Simulation summary

* Zn2ZrO4 (Imma): BLYP V/N 12.7 Å³ per atom
* BaMg5P4 (P-3m1): vdW-DF2 V/N 23.2 Å³ per atom
* CsInRuH6 (P312): MACE-MPA-0 (machine-learned potential) V/N 14.3 Å³ per atom
* LaScPtSi2 (I-4m2): LDA calculated band gap 0.00 eV
* MgZn5S4Se2 (P3m1), -2% biaxial strain in the (0001) plane: HSE calculated minimum direct energy gap 2.771 eV
* NaGaGeO4 (I-4): GGA-PBEsol lowest q = 0 optical phonon frequency ν_opt (minus sign if imaginary) 126.5 1/cm, average high-frequency dielectric constant 2.955, orientationally averaged refractive index in the long-wavelength limit 1.719, signed birefringence (nε − nω) 0.019
* MgCdSn2As4 (I-4): GGA-PBEsol K0 53 GPa
* LiAuTe2 (P3m1): GGA-PBEsol (remark: without LO-TO splitting) highest optical phonon frequency at Γ 356 1/cm